the aqueous oxidation of the Si-H bond of Si(SiH3)2F-H (a cluster model of silicon) by peracetic acid, 3 further explicit waters, etchant at 1 mol/L, multistep oxidation by LC-ωPBE-D3(BJ)/SMD//B3LYP-D4 (remark: this method missed its lab check; the change with temperature is unreliable) => log10 of the Eyring rate per bond in s⁻¹ (80 °C, 1 mol/L of etchant) -3.8
the aqueous oxidation of the Si-H bond of SiH2(SiH3)-H (a cluster model of silicon) by H2O2, 3 further explicit waters, etchant at 1 mol/L, one-step oxidation by PBE0-D3(BJ)/SMD//B3LYP-D4 (remark: this method missed its lab check; the change with temperature is unreliable) => log10 of the Eyring rate per bond in s⁻¹ (80 °C, 1 mol/L of etchant) -8.0